| crystal | space group | system | functional | remark | electron affinity [eV] | observed |
|---|---|---|---|---|---|---|
| WMo$_{3}$S$_{8}$ | Cm | ultrathin sheet, 1-layer slab | HSE06@PBE | - | 3.80 | - |
| MoSeTe | Cm | sheet, 2 layers | r²SCAN | doubtful | 3.87 | - |
| zinc-blende GaSb | F$\bar{4}$3m | (110) surface, 4.4-Å-thick slab | r²SCAN | - | 3.87 | electron affinity = 4.06 eV (single crystal, (110) face, photoelectric threshold minus gap) |
| Rh$_{2}$S$_{3}$ | - | (0001) slab, approx. thickness 8 Å, Ir instead of the outermost Rh | HSE06@PBE | - | 5.20 | - |
| 2H-InAs | - | (10$\bar{1}$0) surface, 14.9-Å-thick slab | PBE+D3(BJ) | - | 4.38 | InAs (phase not stated): electron affinity = 4.9 eV (vacuum-cleaved surface) |
| InGaSe$_{2}$ | P3m1 | ultrathin sheet, N = 2 layers | optB86b-vdW | doubtful | 4.88 | - |
| Cd2SbPS6 | - | neutral S vacancy (3-fold site) in a sheet, 30-atom cell | GGA-PBE | doubtful | 4.60 | - |
| zinc-blende SiGe | - | (110) surface, 7.9-Å-thick slab passivated with hydrogen | GGA-PBEsol | - | 3.41 | - |
| CaCl$_{2}$ | Fm$\bar{3}$m | (111) surface, 11.5-Å-thick slab | SCAN | - | 2.05 | - |
| GaSe | P-6m2 | sheet, 4 layers | LDA | - | 4.50 | GaSe (phase not stated): electron affinity = 3.35 eV |
| Rb$_{2}$SnF$_{6}$ | P$\bar{3}$m1 | (10$\bar{1}$0) surface, 21.4-Å-thick slab | GGA-PBE | - | 2.31 | - |
| B1 CaO | - | (001) surface, 14.2-Å-thick slab | HSE06@PBE | - | 0.97 | CaO (Fm-3m): electron affinity = 1 eV |
| stishovite (SiO2) | P42/mnm | (001) surface, 5.4 Å film | GGA-PBE | - | 3.75 | SiO2 (amorphous): electron affinity = 0.9 eV (300 K, approximate) |
| Ga2AlPAs2 | I-4m2 | (100) surface, 7.9 Å film | HSE06@PBE | - | 3.84 | - |
| WMoTe$_{4}$ | - | ultrathin sheet | LAK | - | 3.58 | - |
| zinc-blende GaN | - | (110) surface, 6.3-Å-thick slab | PBEsol+D3(BJ) | - | 3.89 | GaN (P63mc): electron affinity = 4.1 eV |
| In$_{2}$Sb$_{2}$Te$_{3}$Se$_{3}$ | - | ultrathin sheet | LDA | doubtful | 5.14 | - |
| Cu$_{2}$InAlO$_{4}$ | P$\bar{3}$m1 | (11$\bar{2}$0) surface, 4.7-Å-thick slab | PBE+U+D3(BJ) | - | 4.25 | - |
| Sb$_{2}$SeTe$_{2}$ | R3m | ultrathin sheet, N = 2 layers | HSE06@PBE | doubtful | 3.90 | - |
| Al$_{2}$NP | P3m1 | (11$\bar{2}$0) surface, 3.5-Å-thick slab | LDA | - | 3.22 | - |
| MgZn$_{2}$O$_{3}$ | Imm2 | (010) surface, 19.6-Å-thick slab | GGA-PBE | - | 4.58 | - |
| Sn$_{8}$TeS$_{3}$Se$_{4}$ | - | ultrathin sheet | GGA-PBE | - | 3.32 | - |
| RbAuS | Cmcm | (100) surface, 6.6-Å-thick slab | PW91 | - | 2.39 | - |
| CdCl$_{2}$ | R$\bar{3}$m | ultrathin sheet, 1-layer slab | HSE06 | - | 3.73 | - |
| Ga4InAlAs6(010) surface | Cm | 18.2 Å slab | LDA | - | 4.27 | - |
| matlockite-type BaFCl | - | (100) surface, 4.4-Å-thick slab | GGA-PBE | - | 1.82 | - |
| CuPt-ordered InGaSb$_{2}$ | - | (11$\bar{2}$0) surface, 6.7-Å-thick slab | LDA | - | 4.73 | - |
| ScGaN2 | P3m1 | (11-20) surface, 6.7 Å film | LDA | - | 2.56 | - |
| CdHg$_{2}$Te$_{3}$ | Imm2 | (010) surface, 20.8-Å-thick slab | r²SCAN | - | 4.57 | - |
| InGaAlAs$_{3}$ | Imm2 | (010) surface, 4.2-Å-thick slab | GGA-PBE | - | 3.87 | - |
| BiSb$_{3}$Se$_{2}$Te$_{4}$ | Cm | (010) surface, 6.3-Å-thick slab | GGA-PBE | - | 4.25 | - |
| Ga$_{2}$AlP$_{3}$ | I$\bar{4}$m2 | (100) surface, 7.7-Å-thick slab | HSE06@PBE | - | 3.96 | - |